DFT results

The (310) surface of Sc3TlC (Pm-3m, #221) was studied in r²SCAN, where its workfunction equals 3.21 eV. Within r²SCAN, the (001) surface of LiBaGe2 (Pnma, #62) is found to have a workfunction of 2.66 eV. Within r²SCAN, the (041) surface of W3B2 (Cmmm, #65) is found to have a workfunction of 4.90 eV. The (201) surface of LaSnO (P4/nmm, #129) was studied in r²SCAN, where its workfunction equals 3.06 eV. The (410) surface of SrZnSb2 (Pnma, #62) was studied in r2SCAN+rVV10, where its workfunction equals 3.83 eV. Within r²SCAN, the (114) surface of TaCo4Ga3 (I4/mmm) is found to have a workfunction of 4.71 eV. Within r²SCAN, the (201) surface of Y3Zr2N4 (C2/m, #12) is found to have a workfunction of 2.80 eV. The (111) surface of HgCd2 (I4/mmm, #139) was studied in r²SCAN, where its workfunction equals 4.04 eV. Within r²SCAN, the (301) surface of Zr4Al5 (I4/mmm, #139) is found to have a workfunction of 4.31 eV. The (010) surface of ScHf2Sn (Cmcm) was studied in r²SCAN, where its workfunction equals 3.42 eV. Within r²SCAN, the (001) surface of NaIrP (P4/nmm, #129) is found to have a workfunction of 2.27 eV. Within r²SCAN, the (010) surface of Zr3GaO (Cmcm, #63) is found to have a workfunction of 3.51 eV.